Crystal  Symmetry  System  Functional  Remark  Isotropic hyperfine coupling constant of ¹⁷⁷Hf [MHz]  Dipolar ¹⁷⁷Hf hyperfine coupling constant T (A∥ = a_iso + 2T) [MHz]
monoclinic HfO2  P21/c  F on O's site next to Ti on Hf's site, charge 0, spin 1/2, on the O site with 3 Hf at a mean 2.08 Å, about C1 symmetry, nucleus: Hf with 7 O at 2.04 to 2.25 Å, 3.32 Å from the atom with the most spin  HSE06  hardly checked against measurements for such a metal; the isotropic part lacks core polarization  5.87  0.25
HfZrO4  Pc  Al on Zr's site next to F on O's site, polar orthorhombic phase, Hf and Zr in alternate (001) planes, charge +1, spin 1/2, on the O site with 2 Hf and 1 Zr at a mean 2.11 Å, about C1 symmetry, nucleus: Hf with 7 O at 2.02 to 2.30 Å, 2.3 Å from the atom with the most spin  HSE06  a lower, rearranged state exists; the isotropic part lacks core polarization  -9.34  -0.23
hafnon (HfSiO4)  -  phosphorus on the silicon site neighboring phosphorus on the silicon site (P(Si)–P(Si)), charge +1, spin 1/2, about C1 symmetry, nucleus: Hf with 8 O at 2.10 to 2.37 Å, 3.52 Å from the atom with the most spin  HSE06  this charge is never the stable one; the isotropic part lacks core polarization  -6.70  0.41